Within r2SCAN, FeAuF<sub>6</sub> (iron gold fluoride) [R-3] is found to have a largest on-site spin moment of 3.992 μB.